At the DFT (r2SCAN) level, Sc4CS in #74 shows an ε″ (interband, 0.5 eV) of 31, an ε″ (interband, 0.75 eV) of 30, an ε″ (interband, 1 eV) of 19, an ε″ (interband, 1.25 eV) of 18, an ε″ (interband, 1.5 eV) of 17 and an ε″ (interband, 2 eV) of 10.